crystal & case & functional & remark & shortest P-Hf bond length between adsorbate and surface [Å] & largest P-H bond length change upon adsorption [Å] \\
\hline
PH3 adsorbed on aminated monoclinic HfO2(001), with 3.8 bridging NH2 and 3.8 bridging OH per nm² & coverage 0.95 per nm², intact & r2SCAN+rVV10 & the surface is metastable, as it has a lower form & 2.98 & -0.006 \\